Simulation summary

Crystal  System  Functional  Remark  Log10 of the rate constant in cm³ molecule⁻¹ s⁻¹ (100 °C, high-pressure limit)  Log10 of the rate constant in cm³ molecule⁻¹ s⁻¹ (200 °C, high-pressure limit)  Log10 of the rate constant in cm³ molecule⁻¹ s⁻¹ (300 °C, high-pressure limit)  Log10 of the rate constant in cm³ molecule⁻¹ s⁻¹ (400 °C, high-pressure limit)
gas-phase abstraction Co(N,N,N',N'-tetramethylethylenediamine)Cl2 + CH3 → Co(CH3N(CH2)CH2CH2N(CH3)CH3)Cl2 + CH4  tmeda: tetramethylethylenediamine  transition-state theory with Eckart tunneling on r2SCAN-D4//ωB97X-D3(BJ)  not checked against measurements; spin-contaminated  -17.5  -16.9  -16.3  -15.9
gas-phase reaction SiF4 + H2O2 → SiF3OOH + HF  -  transition-state theory with Eckart tunneling on r2SCAN-D4//ωB97X-D3(BJ)  the same calculation in ωB97M-V missed its lab check on rates  -27.8  -24.8  -22.8  -21.3